[ωB97M-V/SMD//B3LYP-D4] the first transition state in the aqueous cleavage of the Si-Si bond of Si(OH)F-Si on an edge of a ten-atom cage cut from silicon and capped with H, as on a (100) face (a cluster model of silicon) by F⁻ with NH4⁺, 3 further explicit waters, etchant at 1 mol/L, its parts already together, associative path; at this point: Si-F forms: Si-Si WBO (bond to leaving group) = 0.90, charge of the central Si in Knizia's intrinsic atomic orbital scheme = 1.18 e, partial charge on the leaving silicon from intrinsic atomic orbital analysis = -0.03 e, Wiberg bond order of the Si–F bond being formed = 0.19
[ωB97M-V/SMD//B3LYP-D4] first transition state in the aqueous oxidation of the Si-Si bond of SiH2(OH)-SiH3 (a cluster model of silicon) by peracetic acid with HF, 3 further explicit waters, etchant at 1 mol/L, its parts already together, multistep oxidation; at this point: Si-O forms and H transfer: Si-Si WBO (bond to leaving group) = 0.94, charge of the central Si in Knizia's intrinsic atomic orbital scheme = 0.88 e, partial charge on the leaving silicon from intrinsic atomic orbital analysis = 0.33 e, Wiberg bond order of the Si–O bond being formed = 0.24
[ωB97M-V/SMD//B3LYP-D4] second transition state in the aqueous cleavage of the Si-Si bond of SiH2(OH)-SiH3 (a cluster model of silicon) by HF2⁻ with NH4⁺, 3 further explicit waters, etchant at 1 mol/L, its parts already together, associative path; at this point: Si-F forms: Si-Si WBO (bond to leaving group) = 0.88, charge of the central Si in Knizia's intrinsic atomic orbital scheme = 1.00 e, partial charge on the leaving silicon from intrinsic atomic orbital analysis = 0.25 e, Wiberg bond order of the Si–F bond being formed = 0.20
[ωB97M-V/SMD//B3LYP-D4] first TS, Si-Si cleavage of Si(SiH3)(OH)2-SiH3 (Si cluster) by F⁻, aq., no further explicit waters, etchant at 1 mol/L, associative path; at this point: Si-F forms: Si-Si WBO (bond to leaving group) = 0.90, charge of the central Si in Knizia's intrinsic atomic orbital scheme = 1.13 e, partial charge on the leaving silicon from intrinsic atomic orbital analysis = 0.32 e, Wiberg bond order of the Si–F bond being formed = 0.14
[ωB97M-V/SMD//B3LYP-D4] first intermediate along the aqueous F⁻-mediated breaking of the Si-Si bond in Si(SiH3)(OH)2-SiH3 (model cluster for silicon), 6 further explicit waters, etchant at 1 mol/L, associative path; at this point: adduct: Si-Si WBO (bond to leaving group) = 0.80, charge of the central Si in Knizia's intrinsic atomic orbital scheme = 1.22 e, partial charge on the leaving silicon from intrinsic atomic orbital analysis = 0.18 e, Si-F WBO (newly formed bond) = 0.38
[ωB97M-V/SMD//B3LYP-D4] intermediate in the aqueous cleavage of the Si-Si bond of Si(SiH3)2F-SiH3 (a cluster model of silicon) by HF2⁻ with NH4⁺, 3 further explicit waters, etchant at 1 mol/L, its parts already together, associative path; at this point: adduct: Si-Si WBO (bond to leaving group) = 0.96, charge of the central Si in Knizia's intrinsic atomic orbital scheme = 0.58 e, partial charge on the leaving silicon from intrinsic atomic orbital analysis = 0.39 e
[ωB97M-V/SMD//B3LYP-D4] first transition state in the aqueous cleavage of the Si-Si bond of Si(OH)2-Si on an edge of a ten-atom cage cut from silicon and capped with H, as on a (100) face (a cluster model of silicon) by water (helped by H3PO4), 3 further explicit waters, etchant at 1 mol/L, associative path; at this point: Si-O forms: Si-Si WBO (bond to leaving group) = 0.84, charge of the central Si in Knizia's intrinsic atomic orbital scheme = 1.15 e, partial charge on the leaving silicon from intrinsic atomic orbital analysis = -0.11 e, Wiberg bond order of the Si–O bond being formed = 0.21
[ωB97M-V/SMD//B3LYP-D4] first transition state in the aqueous cleavage of the Si-Si bond of SiH(OH)-Si on an edge of a ten-atom cage cut from silicon and capped with H, as on a (100) face (a cluster model of silicon) by water (helped by NH3), 3 further explicit waters, etchant at 1 mol/L, direct path with no adduct; at this point: Si-O forms, Si-Si breaks and H transfer: Si-Si WBO (bond to leaving group) = 0.71, charge of the central Si in Knizia's intrinsic atomic orbital scheme = 0.94 e, partial charge on the leaving silicon from intrinsic atomic orbital analysis = -0.15 e, Wiberg bond order of the Si–O bond being formed = 0.40
[ωB97M-V/SMD//B3LYP-D4] third transition state in the aqueous oxidation of the Si-Si bond of SiF3-SiH2F (a cluster model of silicon) by HO2⁻, 3 further explicit waters, etchant at 1 mol/L, multistep oxidation; at this point: Si-O forms, Si-Si breaks, O-O breaks and H transfer: Si-Si WBO (bond to leaving group) = 0.56, charge of the central Si in Knizia's intrinsic atomic orbital scheme = 1.51 e, partial charge on the leaving silicon from intrinsic atomic orbital analysis = 1.13 e, Wiberg bond order of the Si–O bond being formed = 0.27
[ωB97M-V/SMD//B3LYP-D4] first saddle point for oxidation of the Si-Si bond of SiH2(SiH3)-SiH3, a cluster model of silicon, by the HO2⁻ anion in water, 2 further explicit waters, etchant at 1 mol/L, multistep oxidation; at this point: Si-O forms (remark: the vibrations don't confirm a saddle): Si-Si WBO (bond to leaving group) = 1, charge of the central Si in Knizia's intrinsic atomic orbital scheme = 0.20 e, partial charge on the leaving silicon from intrinsic atomic orbital analysis = 0.43 e